Calculated properties

At the derived from Berry phases for the Born charges (r²SCAN+U) level, CrVO4 [Pmn21] shows a largest principal Born effective charge of V of 8.05 e.